| formula | space group | case | method | remark | total net spin on carbon atoms [electrons] | total net spin on oxygen atoms [electrons] | total net spin on zirconium atoms [electrons] |
|---|---|---|---|---|---|---|---|
| monoclinic ZrO2 | P2_1/c | interstitial carbon atom, q = +1, S = 1/2, approximately C1 symmetry | PBEsol on HSE06 geometries | this charge is never the stable one | 0.49 | 0.32 | 0.19 |